DFT results

formula & space group & functional & remark & bulk over shear modulus & longitudinal sound speed [km/s] & transverse sound speed [km/s] & mean sound speed [km/s] & Debye temperature [K] & minimum lattice thermal conductivity [W/(m K)] \\
\hline
Er2Ge2O7 & P41212 & r2SCAN & - & 2.35 & 5.92 & 3.09 & 3.45 & 440 & 1.2 \\
AlBBe & F-43m, cubic & r2SCAN & - & 1.02 & 11.4 & 7.46 & 8.17 & 1126 & 3.1 \\
SrRh3Si2 & Imma & r2SCAN & metallic, and in good metals electrons carry most of the heat & 1.83 & 5.98 & 3.36 & 3.74 & 438 & 1.1 \\
AuV$_{2}$ & C2/m, monoclinic & r2SCAN & metallic, and in good metals electrons carry most of the heat & 2.75 & 4.53 & 2.24 & 2.52 & 305 & 0.83 \\
F$_{4}$OV$_{2}$ & C2/c, monoclinic & r²SCAN+U & - & 1.96 & 6.07 & 3.34 & 3.73 & 489 & 1.4 \\
Sc4NiCu2Ag & R-3m & r2SCAN & metallic, and in good metals electrons carry most of the heat & 2.57 & 5.14 & 2.60 & 2.92 & 335 & 0.86 \\
Au$_{3}$C$_{6}$KN$_{6}$Ni & P312, trigonal & r2SCAN & - & 2.84 & 3.44 & 1.69 & 1.89 & 214 & 0.55 \\
Ba$_{5}$GaI$_{5}$ & C2/m, monoclinic & r²SCAN+rVV10 & metallic, and in good metals electrons carry most of the heat & 1.69 & 2.33 & 1.34 & 1.49 & 123 & 0.21 \\
Mn$_{12}$Zr & C2, monoclinic & r2SCAN & metallic, and in good metals electrons carry most of the heat & 1.04 & 4.90 & 3.19 & 3.49 & 422 & 1.0 \\
AlInPt$_{2}$Ti$_{2}$ & P-6m2, hexagonal & r2SCAN & metallic, and in good metals electrons carry most of the heat & 3.09 & 4.64 & 2.21 & 2.48 & 291 & 0.78 \\
Ba$_{2}$GaZn$_{2}$ & C2/m, monoclinic & r2SCAN & metallic, and in good metals electrons carry most of the heat & 2.76 & 2.65 & 1.31 & 1.47 & 142 & 0.31 \\
N$_{4}$TaTi$_{4}$ & I4/m, tetragonal & r2SCAN & metallic, and in good metals electrons carry most of the heat & 1.68 & 8.07 & 4.65 & 5.16 & 699 & 2.0 \\
Co$_{2}$Ga$_{2}$La & I4/mmm, tetragonal & r2SCAN & metallic, and in good metals electrons carry most of the heat & 1.90 & 4.34 & 2.41 & 2.69 & 307 & 0.75 \\
C$_{3}$SbTi$_{4}$ & P6$_{3}$/mmc, hexagonal & r2SCAN & metallic, and in good metals electrons carry most of the heat & 1.58 & 7.70 & 4.51 & 5.00 & 643 & 1.7 \\
MgO$_{10}$P$_{2}$V$_{2}$ & C2/m, monoclinic & r²SCAN+U & - & 2.22 & 7.51 & 3.98 & 4.45 & 584 & 1.7 \\
CNTi$_{3}$Zn & P-3m1, trigonal & r2SCAN & metallic, and in good metals electrons carry most of the heat & 1.43 & 7.72 & 4.64 & 5.13 & 663 & 1.8 \\
GaPd$_{6}$W & P4/mmm, tetragonal & r2SCAN & metallic, and in good metals electrons carry most of the heat & 2.49 & 4.95 & 2.53 & 2.84 & 344 & 0.93 \\
HfMn$_{8}$Ta$_{3}$ & P3m1, trigonal & r2SCAN & metallic, and in good metals electrons carry most of the heat & 0.97 & 4.63 & 3.05 & 3.34 & 408 & 1.0 \\
Cs3SbO4 & Pnma & r²SCAN+rVV10 & - & 2.57 & 3.12 & 1.58 & 1.77 & 181 & 0.41 \\
Er$_{6}$Zn$_{23}$ & Fm-3m, cubic & r2SCAN & metallic, and in good metals electrons carry most of the heat & 1.77 & 4.25 & 2.41 & 2.68 & 312 & 0.77 \\
AuNi$_{3}$Si$_{6}$ & R-3m, rhombohedral & r2SCAN & metallic, and in good metals electrons carry most of the heat & 2.54 & 6.18 & 3.14 & 3.52 & 438 & 1.2 \\
SrGe3S4 & Pm & r2SCAN & - & 1.53 & 4.31 & 2.55 & 2.82 & 298 & 0.66 \\
Cu$_{2}$Mg$_{3}$Ni & Cmmm, orthorhombic & r2SCAN & metallic, and in good metals electrons carry most of the heat & 2.29 & 5.19 & 2.73 & 3.05 & 371 & 0.99 \\
CaLaPdPt & Amm2, orthorhombic & r2SCAN & metallic, and in good metals electrons carry most of the heat & 2.71 & 3.56 & 1.77 & 1.98 & 204 & 0.47 \\
AgCuGa2O4 & P-6m2 & r2SCAN & - & 3.07 & 5.93 & 2.82 & 3.18 & 420 & 1.3 \\
As$_{6}$Ca$_{5}$Ga$_{2}$ & Pbam, orthorhombic & r2SCAN & - & 1.45 & 4.97 & 2.98 & 3.29 & 341 & 0.73 \\
GeIr$_{4}$La$_{2}$P$_{3}$ & P-4m2, tetragonal & r2SCAN & metallic, and in good metals electrons carry most of the heat & 2.41 & 4.94 & 2.55 & 2.86 & 329 & 0.83 \\
FMn$_{3}$O$_{12}$Sr$_{5}$ & P6$_{3}$/m, hexagonal & r²SCAN+U & - & 2.21 & 5.40 & 2.87 & 3.21 & 387 & 1.0 \\
Cr$_{2}$GaMnN & Pmm2, orthorhombic & r2SCAN & metallic, and in good metals electrons carry most of the heat & 1.79 & 5.48 & 3.10 & 3.45 & 442 & 1.2 \\
In$_{3}$N$_{2}$Y$_{7}$ & Cmmm, orthorhombic & r2SCAN & metallic, and in good metals electrons carry most of the heat & 1.49 & 4.97 & 2.96 & 3.28 & 342 & 0.74 \\
Cs$_{4}$GeS$_{6}$Sn & Cm, monoclinic & r²SCAN+rVV10 & - & 2.49 & 2.71 & 1.38 & 1.55 & 142 & 0.29 \\
C$_{18}$H$_{18}$Bi$_{2}$Br$_{6}$S$_{4}$ & P-1, triclinic & r²SCAN+rVV10 & - & 1.78 & 2.63 & 1.49 & 1.66 & 202 & 0.52 \\